[r²SCAN+rVV10 with independent particles and r²SCAN+rVV10's gap, where absorption reaches 1 per μm] defect chalcopyrite cadmium gallium selenide: photon energy at which the absorption coefficient reaches 1 μm⁻¹ = 2.01 eV
[r²SCAN with independent particles and r²SCAN's gap, where absorption reaches 1 per μm] chalcopyrite CdGeP2 (I-42d): photon energy at which the absorption coefficient reaches 1 μm⁻¹ = 1.49 eV
[r²SCAN+rVV10 with independent particles and HSE06's gap, where absorption reaches 1 per μm] ThTiBr8 (P-43m): photon energy at which the absorption coefficient reaches 1 μm⁻¹ = 3.75 eV
[r²SCAN with independent particles and HSE06's gap, where absorption reaches 1 per μm] Ag5Au3S4 (R-3m, rhombohedral), gap: HSE06, wavelength: 800, thickness: 500: photon energy at which the absorption coefficient reaches 1 μm⁻¹ = 2.20 eV
[r²SCAN+rVV10 with independent particles and G0W0's gap, where absorption reaches 1 per μm] BaNb2Te4 (Pmm2, orthorhombic) (remark: by direct transitions alone, 0.47 eV above the indirect gap): photon energy at which the absorption coefficient reaches 1 μm⁻¹ = 0.96 eV
[r²SCAN with independent particles and rev-vdW-DF2's gap, where absorption reaches 1 per μm] MgIn2Te4 (I-42m): photon energy at which the absorption coefficient reaches 1 μm⁻¹ = 0.89 eV
[r²SCAN+rVV10 with independent particles and HSE06's gap, where absorption reaches 1 per μm] Cs2SeCl6 (cesium hexachloroselenate) (Fm-3m, cubic) (remark: by direct transitions alone, 0.22 eV above the indirect gap): photon energy at which the absorption coefficient reaches 1 μm⁻¹ = 3.50 eV
[r²SCAN+rVV10 with independent particles and HSE06's gap, where absorption reaches 1 per μm] SiTe (silicon monotelluride) (Cmc2_1, orthorhombic) (remark: by direct transitions alone, 0.45 eV above the indirect gap): photon energy at which the absorption coefficient reaches 1 μm⁻¹ = 1.44 eV
[r²SCAN with independent particles and G0W0's gap, where absorption reaches 1 per μm] ordered Sr0.5Ca0.5Al2Se4 (P422, tetragonal): photon energy at which the absorption coefficient reaches 1 μm⁻¹ = 4.91 eV
[r²SCAN with independent particles and r²SCAN's gap, where absorption reaches 1 per μm] In3OBr (R3m), gap: own, wavelength: 589, thickness: 500: photon energy at which the absorption coefficient reaches 1 μm⁻¹ = 1.23 eV
[r²SCAN+rVV10 with independent particles and HSE06's gap, where absorption reaches 1 per μm] WO(P2O7) (C2/m, monoclinic) (remark: 0.48 eV above the gap): photon energy at which the absorption coefficient reaches 1 μm⁻¹ = 4.10 eV
[r²SCAN with independent particles and HSE06's gap, where absorption reaches 1 per μm] ordered Ba0.5Sr0.5S (R-3m, rhombohedral), gap: HSE06, wavelength: 589, thickness: 500 (remark: by direct transitions alone, 0.33 eV above the indirect gap): photon energy at which the absorption coefficient reaches 1 μm⁻¹ = 3.55 eV